Calculated properties

orthorhombic CuIn in Imma, on the lattice of AuIn; vdW-DF-C09; density of states within about 0.2 eV of the Fermi level 0.378 states/eV per atom; mean Fermi velocity 9.534 10⁵ m/s
orthorhombic RuV2WO10 in Pmn2_1, +2% biaxial strain in the (001) plane; r²SCAN; lattice constant a 5.578 Å; lattice constant b 11.88 Å; lattice constant c 6.617 Å; density 4.141 g/cm³; mean distance to the nearest neighbour 1.758 Å; shortest distance from Ru to its first shell of neighbours 1.761 Å